Calculated properties

| Formula | Symmetry | Functional | Electron band mass [m0] |
|---|---|---|---|
| CoCr(BO₃)₂ | R3̄ | r2SCAN+U | 3.00 |